Task: estimate the r²SCAN result for VW3 [Fm-3m].
Answer: surface energy of the lowest termination of the easiest face 3.34 J/m² and work function of the lowest termination of the easiest face 4.70 eV

Q: What does r²SCAN give for the palladium telluride Pd13Te2 [P-1]?
A: The surface energy of the lowest termination of the easiest face is 0.69 J/m² and the work function of the lowest termination of the easiest face is 4.52 eV.

Q: What does r²SCAN give for the lanthanum rhodium germanide LaRh2Ge [Cmcm]?
A: The surface energy of the lowest termination of the easiest face is 0.98 J/m² and the work function of the lowest termination of the easiest face is 2.43 eV.

Q: What does r²SCAN give for Zr2RhGe2 [C2/m]?
A: The surface energy of the lowest termination of the easiest face is 1.22 J/m² and the work function of the lowest termination of the easiest face is 4.42 eV.

Task: estimate the r²SCAN result for ordered Ta0.2Nb0.8C [Immm].
Answer: surface energy of the lowest termination of the easiest face 1.60 J/m² and work function of the lowest termination of the easiest face 3.61 eV

Q: What does r²SCAN give for the yttrium aluminum carbide YAl3C3 [P63/mmc]?
A: The surface energy of the lowest termination of the easiest face is 1.76 J/m² and the work function of the lowest termination of the easiest face is 2.59 eV.

Task: estimate the r²SCAN result for LaNi2ZnAl4 intermetallic [Immm].
Answer: surface energy of the lowest termination of the easiest face 1.22 J/m² and work function of the lowest termination of the easiest face 2.21 eV

Task: estimate the r2SCAN+rVV10 result for the yttrium titanium silicide YTiSi [P4/nmm].
Answer: surface energy of the lowest termination of the easiest face 0.98 J/m² and work function of the lowest termination of the easiest face 2.94 eV